Within HSE06 ΔSCF on r2SCAN+rVV10 geometries, a surface In atom (bonded to 5 O; 1.5 Å below the adsorbate-free surface's top heavy atom) beside the adsorbed product of the step O-H* + GaEt3 → O-GaEt2* + C2H6 on hydroxylated bixbyite In2O3(111), with 3.4 bridging OH per nm² (coverage 0.56 per nm²) (remark: its lab check passed, but had no case like this; its calibration, in a metal, may not carry over; the product may have lower forms) is found to have a core-level In 3d5/2 binding energy (from the vacuum level of the adsorbate-free surface, calibrated to one measured line) of 448.80 eV.
A surface In atom (bonded to 3 As, and to O of the adsorbate; 0.3 Å below the adsorbate-free surface's top heavy atom) beside the adsorbed product of the step MeOH → OMe* + H* (MeOH dissociates at a bond to H) on bare (110) face of InAs (coverage 0.64 per nm²) was studied in r2SCAN ΔSCF on r2SCAN+rVV10 geometries (remark: its lab check passed, but had no case like this; its calibration, in a metal, may not carry over; the product may have lower forms), where its core-level In 3d5/2 binding energy (from the vacuum level of the adsorbate-free surface, calibrated to one measured line) equals 448.77 eV.
Within r2SCAN ΔSCF on r2SCAN+rVV10 geometries, a surface In atom (bonded to 3 P, and to N of the adsorbate; 0.1 Å below the adsorbate-free surface's top heavy atom) beside the adsorbed product of the step Ti(NMe2)4 → Ti(NMe2)3* + NMe2* on bare (110) face of InP (coverage 0.68 per nm²) (remark: its lab check passed, but had no case like this; its calibration, in a metal, may not carry over; the product may have lower forms) is found to have a core-level In 3d5/2 binding energy (from the vacuum level of the adsorbate-free surface, calibrated to one measured line) of 448.92 eV.